[r²SCAN] ordered CuInTe1.5S0.5 (space group #5): energy of mixing ΔE_mix (reference states: CuInS2 and CuInTe2, both in space group I-42d) = 21.64 meV/atom